Computed values

Compound & Symmetry & Functional & Result \\
\hline
LaFe2O6 & P-31m & DFT-r2SCAN & volume 12 Å³/atom \\
TiTaRe & I4mm & DFT-PBEsol & formation energy -0.3 eV/atom \\